First-principles data

At the LDA level, CaTiO3 in the perovskite structure with 1 La and 1 Sc substituting for Ca and Ti, respectively, per 8 f.u. (one SQS supercell relaxed to zero stress, P1 symmetry, apc ≤ bpc ≤ cpc, monodomain, fixed-strain response at T = 0 K) (remark: the same calculation in r2SCAN+rVV10 missed its lab check; the perovskite cell's tilts and polarity may come from its cation order; functionals disagree on how polar it is; the cell is polar, so this may be a frozen ferroelectric's response; r2SCAN+rVV10 overestimates undoped CaTiO3's permittivity) shows a mean static relative permittivity of 240, a zero-frequency relative permittivity along a of 202, a total (electronic + ionic) dielectric constant along b of 341 and a static dielectric constant along c of 178.

At the r²SCAN+rVV10 level, zinc and molybdenum co-doped tetragonal-phase ZrO2 (P42/nmc), at 6.25% and 6.25% of cation sites, respectively (relaxed lattice parameters and positions (zero stress), one Zr28Zn2Mo2O64 SQS, no configurational averaging) (remark: this method missed its lab check; the tetragonal cell is distorted, and is tetragonal only on average; the cell is held, and may deform if free) shows an average clamped static dielectric constant of 38.6, a lowest principal static dielectric constant at constant strain of 21.0, an intermediate principal static dielectric constant at constant strain of 44.0 and a largest principal static dielectric constant at fixed strain of 51.0.

According to LDA, Pca2₁ Hf0.5Zr0.5O2 with Sr on 3.12% and Ta on 6.25% of the cation sites (relaxed lattice parameters and positions (zero stress), one Zr15Hf14Ta2SrO64 SQS, no configurational averaging) has an average clamped static dielectric constant of 23.4, a long-axis (a) static dielectric constant, strain-clamped of 20.8, a κ along b (static, fixed strain) of 26.0 and an ε33^S (static, polar axis c) of 23.5.

According to PBEsol, monoclinic ZrO2, space group P21/c, with La on 3.12% and V on 3.12% of cation sites (relaxed lattice parameters and positions (zero stress), one Zr30LaVO64 SQS, no configurational averaging) has an average clamped static dielectric constant of 22.9, a lowest principal static dielectric constant at constant strain of 18.2, an intermediate principal static dielectric constant at constant strain of 23.9 and a largest principal static dielectric constant at fixed strain of 26.4.

According to r²SCAN+rVV10 with PBEsol's Born charges and ε∞, rs-CaO (16-f.u. supercell, 4 Ca replaced with Be) (one SQS supercell relaxed to zero stress, P1 symmetry, apc ≤ bpc ≤ cpc, monodomain, fixed-strain response at T = 0 K) (remark: this method missed its lab check) has a mean static relative permittivity of 10.8, a zero-frequency relative permittivity along a of 10.0, a total (electronic + ionic) dielectric constant along b of 11.2 and a static dielectric constant along c of 11.2.

At the r²SCAN+rVV10 level, Pca2₁ HfO2 with Ca on 6.25% and Nb on 12.5% of the cation sites (relaxed lattice parameters and positions (zero stress), one Hf26Nb4Ca2O64 SQS, no configurational averaging) (remark: linear only in small fields) shows an average clamped static dielectric constant of 25.5, a long-axis (a) static dielectric constant, strain-clamped of 20.8, a κ along b (static, fixed strain) of 30.5 and an ε33^S (static, polar axis c) of 25.0.

At the LDA level, CaTiO3 in the perovskite structure with 2 Na and 2 Nb substituting for Ca and Ti, respectively, per 8 f.u. (one SQS supercell relaxed to zero stress, P1 symmetry, apc ≤ bpc ≤ cpc, monodomain, fixed-strain response at T = 0 K) (remark: the same calculation in r2SCAN+rVV10 missed its lab check; the perovskite cell's tilts and polarity may come from its cation order; the cell is polar, so this may be a frozen ferroelectric's response; r2SCAN+rVV10 overestimates undoped CaTiO3's permittivity) shows a mean static relative permittivity of 116, a zero-frequency relative permittivity along a of 125, a total (electronic + ionic) dielectric constant along b of 153 and a static dielectric constant along c of 70.8.

At the PBEsol level, lanthanum and tungsten co-doped tetragonal-phase Hf0.5Zr0.5O2 (P42/nmc), at 6.25% and 3.12% of cation sites, respectively (relaxed lattice parameters and positions (zero stress), one Zr15Hf14La2WO64 SQS, no configurational averaging) (remark: the same calculation in r2SCAN+rVV10 missed its lab check; the tetragonal cell is distorted, and is tetragonal only on average) shows an average clamped static dielectric constant of 40.4, a lowest principal static dielectric constant at constant strain of 25.0, an intermediate principal static dielectric constant at constant strain of 46.1 and a largest principal static dielectric constant at fixed strain of 50.2.

At the LDA level, scandium and tungsten co-doped tetragonal-phase Hf0.5Zr0.5O2 (P42/nmc), at 12.5% and 6.25% of cation sites, respectively (relaxed lattice parameters and positions (zero stress), one Hf13Zr13Sc4W2O64 SQS, no configurational averaging) (remark: the same calculation in r2SCAN+rVV10 missed its lab check; the tetragonal cell is distorted, and is tetragonal only on average) shows an average clamped static dielectric constant of 39.5, a lowest principal static dielectric constant at constant strain of 24.0, an intermediate principal static dielectric constant at constant strain of 43.1 and a largest principal static dielectric constant at fixed strain of 51.4.

According to HSE06, monoclinic HfO2, space group P21/c, with La on 3.12% and V on 3.12% of cation sites (relaxed lattice parameters and positions (zero stress), one Hf30LaVO64 SQS, no configurational averaging) has an average clamped static dielectric constant of 19.3, a lowest principal static dielectric constant at constant strain of 15.4, an intermediate principal static dielectric constant at constant strain of 19.7 and a largest principal static dielectric constant at fixed strain of 22.7.

According to PBEsol, perovskite CaTiO3 with 4 Bi for Ca and 4 Sc for Ti in 8 formula units (one quasi-random cell, stress-free, space group Cc, pseudocubic axes a ≤ b ≤ c, single domain at 0 K and fixed strain) (remark: the same calculation in r2SCAN+rVV10 missed its lab check; the perovskite cell's tilts and polarity may come from its cation order; the cell is polar, so this may be a frozen ferroelectric's response; r2SCAN+rVV10 overestimates undoped CaTiO3's permittivity) has a mean static relative permittivity of 44.4, a zero-frequency relative permittivity along a of 41.9, a total (electronic + ionic) dielectric constant along b of 41.9 and a static dielectric constant along c of 49.4.

According to r²SCAN+rVV10, P42/nmc-phase HfO2 whose cation sites are 6.25% Al and whose anion sites are 3.12% H (relaxed lattice parameters and positions (zero stress), one Hf30Al2O62H2 SQS, no configurational averaging) (remark: this method missed its lab check; the tetragonal cell is distorted, and is tetragonal only on average; the cell is held, and may deform if free; functionals disagree widely) has an average clamped static dielectric constant of 86.0, a lowest principal static dielectric constant at constant strain of 17.4, an intermediate principal static dielectric constant at constant strain of 67.6 and a largest principal static dielectric constant at fixed strain of 173.1.